Simulation summary

Q: What does DFT-r2SCAN give for Co2NiCuAl4 (Pmm2)?
A: The DOS within ~0.4 eV of EF is 0.392 states/eV per atom.

Task: estimate the DFT-r2SCAN result for ZrTiSi (zirconium titanium silicide) (P4/nmm) (1 + 1 superlattice).
Answer: DOS within ~0.4 eV of EF 0.808 states/eV per atom, Voigt–Reuss–Hill shear modulus 46.74 GPa, isotropic Young's modulus in the Voigt–Reuss–Hill (VRH) scheme 123.8 GPa, elastic constant C11 137.4 GPa, elastic constant C12 109.9 GPa and elastic constant C13 75.05 GPa

Q: What does DFT-r2SCAN give for Ni3Li intermetallic (Pm-3m)?
A: The DOS within ~0.4 eV of EF is 0.880 states/eV per atom, the degree of spin polarisation around EF is -59.68 % and the highest spin moment of any atom is 0.575 μB.

Q: What does DFT-PBEsol give for NbCuNi intermetallic (Pma2) (2 + 2 superlattice)?
A: The DOS within ~0.4 eV of EF is 1.310 states/eV per atom.

Task: estimate the DFT (LDA) result for Pd2AgHg (P4/mmm).
Answer: DOS within ~0.4 eV of EF 0.274 states/eV per atom

Task: estimate the DFT-PBEsol result for MgNbFeCo intermetallic (P4/nmm) (1 + 1 superlattice).
Answer: DOS within ~0.4 eV of EF 0.508 states/eV per atom

Q: What does DFT-r2SCAN give for TiNbPd4Al2 intermetallic (P-6m2) (1 + 1 superlattice)?
A: The DOS within ~0.4 eV of EF is 0.528 states/eV per atom.

Task: estimate the PBEsol+SOC result for OsN2 (Pnnm).
Answer: DOS within ~0.4 eV of EF 0.364 states/eV per atom

Task: estimate the DFT-r2SCAN result for Ta2VFe (P4/mmm) (remark: doubtful).
Answer: DOS within ~0.4 eV of EF 0.773 states/eV per atom, degree of spin polarisation around EF 14.07 % and highest spin moment of any atom 1.447 μB

Task: estimate the DFT-PBEsol result for Ag2ZnCdInGa (Pm) (2 + 2 superlattice) (remark: doubtful: the cells may differ in a second way, such as a distortion that only some of them made, so their differences needn't come from the stated change).
Answer: DOS within ~0.4 eV of EF 0.252 states/eV per atom

Task: estimate the DFT-PBEsol result for Sc2SnS (scandium tin sulfide) (R-3m).
Answer: DOS within ~0.4 eV of EF 0.570 states/eV per atom

Task: estimate the HSEsol result for SrCaIr2O6 (strontium calcium iridium oxide) (Amm2) (1 + 1 superlattice).
Answer: DOS within ~0.4 eV of EF 0.245 states/eV per atom

Task: estimate the DFT (LDA) result for Ca2Pd4SnGeSi2 (P4mm) (1 + 1 superlattice).
Answer: DOS within ~0.4 eV of EF 0.514 states/eV per atom

Task: estimate the MGGAC result for ZrTa3Al2 (Fmm2).
Answer: DOS within ~0.4 eV of EF 0.483 states/eV per atom

Q: What does DFT-r2SCAN give for Ta4ReWMnCr (Pmm2) (1 + 1 superlattice)?
A: The DOS within ~0.4 eV of EF is 0.570 states/eV per atom.

Task: estimate the rMS-RPBEl result for VPd2 intermetallic (Immm).
Answer: DOS within ~0.4 eV of EF 0.788 states/eV per atom